Computed values

F at the Σ9 (221)[1-10] symmetric tilt grain boundary in fcc Rh, substituting on the most compressed Rh site, one solute atom per 0.87 nm²; DFT-r2SCAN (remark: this method missed its lab check); segregation energy from a substitutional site in bulk Rh (negative if bound): -0.31 eV